## tetragonal yttrium disilicide, Pb_Si, site fraction 1/20
r2SCAN results
a: 3.971 Å
unit-cell parameter c: 15.11 Å
⟨dNN⟩ (dopant site, 3-fold coordination): 2.667 Å
relative variation of the volume per atom: 3.658 %

## ordered In0.75Al0.25P0.75As0.25 in #160, Ge_As (next to 4 In), site fraction 1/6
r2SCAN results
a: 4.125 Å
unit-cell parameter c: 81.48 Å
⟨dNN⟩ (dopant site, 4-fold coordination): 2.585 Å
relative variation of the volume per atom: 0.017 %

## CrMo4Ta3 in #123, Co_Cr, site fraction 1/4
r2SCAN results
a: 3.174 Å
unit-cell parameter c: 12.65 Å
⟨dNN⟩ (dopant site, 8-fold coordination): 2.676 Å
relative variation of the volume per atom: 0.081 %

## HgCd6S4Se3 in #160, Zn_Cd (site 4 of 6), site fraction 1/18
r2SCAN results
a: 4.223 Å
unit-cell parameter c: 72.37 Å
⟨dNN⟩ (dopant site, 4-fold coordination): 2.434 Å
relative variation of the volume per atom: -1.140 %

## WMo3S3Te5 in Pm
r2SCAN+rVV10 results
a: 5.843 Å
unit cell dimension b: 3.395 Å
unit-cell parameter c: 14.07 Å
lattice angle β of the conventional cell: 92.07 °

## Co3RuMn4 in #47, Zn_Co (site 1 of 2), site fraction 1/12
r2SCAN results
a: 2.885 Å
unit cell dimension b: 4.130 Å
unit-cell parameter c: 8.248 Å
⟨dNN⟩ (dopant site, 8-fold coordination): 2.573 Å
relative variation of the volume per atom: 2.247 %

## wurtz-stannite CdCu2SiS4, Co_Si, site fraction 1/4
r2SCAN results
a: 7.596 Å
unit cell dimension b: 6.460 Å
unit-cell parameter c: 6.255 Å
⟨dNN⟩ (dopant site, 4-fold coordination): 2.212 Å
relative variation of the volume per atom: 0.386 %

## magnesium monosulfide in #186, As_S (site 2 of 3), site fraction 1/24
r2SCAN results
a: 4.006 Å
unit-cell parameter c: 19.67 Å
⟨dNN⟩ (dopant site, 4-fold coordination): 2.586 Å
relative variation of the volume per atom: 0.878 %

## Ba2HoTaO6 in Fm-3m
PBEsol results
a: 8.401 Å
D_calc: 8.027 g cm⁻³
average nearest-neighbor distance: 2.208 Å
shortest interatomic distance: 1.989 Å

## ordered Mg2PtIn0.5Al0.5 in #187
r2SCAN results
a: 4.507 Å
unit-cell parameter c: 8.509 Å

## Zn3La2Ba in #123
r2SCAN results
a: 3.849 Å
unit-cell parameter c: 11.60 Å

## La5CSe4 in #79, S_Se, site fraction 1/12
r2SCAN results
a: 9.461 Å
unit-cell parameter c: 6.035 Å
⟨dNN⟩ (dopant site, 6-fold coordination): 3.000 Å
relative variation of the volume per atom: -0.733 %